Computed values

Compound; Space group; Theory; C_abs/V of a small sphere in water (400–700 nm) [μm²/μm³]; C_abs/V of a small sphere in water (700–1350 nm) [μm²/μm³]
Ta2Ni9Ga; P4/mmm, tetragonal; r2SCAN; 9.5; 2.4
LaMgGa4; P6/mmm; r2SCAN; 13; 2.9
HfNb2Al2; P4/mbm; r2SCAN; 13; 6.5
Y4TeSe3; P63/mmc; r²SCAN+rVV10; 43; 5.3
ordered LaIn0.5Ga2Al1.5; P-4m2, tetragonal; r2SCAN; 11; 3.7
VRh2Pt; P4/mmm, tetragonal; r2SCAN; 6.9; 2.3
Li2Mg2NiRhIn2; P-4m2, tetragonal; r2SCAN; 30; 5.1
Er2NiAs2; P6_3/mmc, hexagonal; r2SCAN; 13; 5.2
Sr3Ir2Ga4; C2/m, monoclinic; r2SCAN; 19; 6.5
NbNi15Sn4; P4/mmm, tetragonal; r2SCAN; 16; 2.9
MgIrPdZn; Pmmm; r2SCAN; 18; 5.0
Ba2PtIn6; P-3m1, trigonal; r2SCAN; 19; 4.5